vdW-DF-cx run on ZrTa3S8 (space group Pmma) finished: density = 6.37 g/cm³, formation energy ΔEcp relative to the most competing phases = 68 meV atom⁻¹, N(EF) = 0.73 per eV per atom
r2SCAN run on orthorhombic C5GeSi4 (space group #44) finished: density = 3.83 g/cm³, formation energy ΔEcp relative to the most competing phases = 78 meV atom⁻¹, cohesive energy = 6.22 eV/atom
r2SCAN run on hexagonal B9OsRe3Ru2 (space group #189) finished: density = 12.17 g/cm³, formation energy ΔEcp relative to the most competing phases = 29 meV atom⁻¹, cohesive energy = 6.98 eV/atom, N(EF) = 0.30 per eV per atom
r²SCAN+rVV10 run on cubic Cd3HgS4 (space group #215) finished: density = 5.50 g/cm³, formation energy ΔEcp relative to the most competing phases = 15 meV atom⁻¹, cohesive energy = 2.75 eV/atom